Simulation summary

compound, symmetry, functional, result
Sn3GeO5, P21, DFT (r2SCAN), bulk modulus B0 37 GPa
LaSn4, Imma, DFT (r2SCAN), calculated Eg^SOC 0.00 eV
YRuAsO, P4/nmm, DFT (r2SCAN), density of states at the Fermi energy 0.23 per eV per atom
RaSrSe2, R-3m, r²SCAN+rVV10 shifted to the HSE06 gap, energy at which direct absorption first reaches 1 per micrometre 3.31 eV; calculated absorption onset relative to the band gap 0.36 eV; energy at which direct absorption first reaches 10 per micrometre 3.52 eV; direct optical absorption coefficient α at λ = 589 nm 0.00 per μm; ideal solar cell efficiency for a 0.5 μm thick absorber with direct absorption only 1.9 %
RhBi4, P4/nbm, r²SCAN+rVV10, Re εr at 633 nm wavelength 2.3; imaginary part of the relative permittivity at 633 nm 26
Ta2CoSi2, C2/m, DFT (r2SCAN), magnitude of the spin contribution to the cobalt magnetic moment in the presence of SOC 0.63 Bohr magnetons
MnSn2Te4, C2/m, r²SCAN+rVV10, logarithmic derivative of the magnetic moment with respect to volume 0.38; B 38.3 GPa
ScMgRh2, P4/mmm, DFT (r2SCAN), interband ε2 at 3 eV 8.3; interband ε2 at 5 eV 12
BaSrCaZn, P4mm, DFT (r2SCAN), mean Bader basin volume V_Bader of Ba 52.8 Å3; mean Bader basin volume V_Bader of Sr 32.1 Å3; mean Bader basin volume V_Bader of Ca 30.0 Å3; mean Bader basin volume V_Bader of Zn 47.3 Å3
CsSrScBr6, P-31c, r²SCAN+rVV10, principal EFG component Vzz at the Br site 11.4 ×10²¹ V/m²; EFG asymmetry parameter η at the Br site 0.48; abs(CQ) for Br 84.8 MHz; frequency of the uppermost Br NQR line 44.0 MHz
ScNbRh6, Fm-3m, DFT (r2SCAN), interband ε2 at 3 eV 25; interband ε2 at 5 eV 9.7
Ti5Co4Ag, P4/mmm, DFT (r2SCAN), net magnetic moment μ 0.47 Bohr magnetons per atom